Compound & Symmetry & Case & Method & Density of electronic states g(E) within roughly 0.2 eV on either side of the Fermi level [states/eV per atom] & Strain energy Es [meV/atom] & Tension-positive uniaxial stress [GPa] \\
\hline
Ta5Nb4 & I4/mmm & uniaxially strained by +3% along [001] & r2SCAN & 1.362 & 7.901 & 4.702 \\